We ran PBEsol on Y2Ni6B (Fm-3m) and found that its formation enthalpy is -0.41 eV atom⁻¹.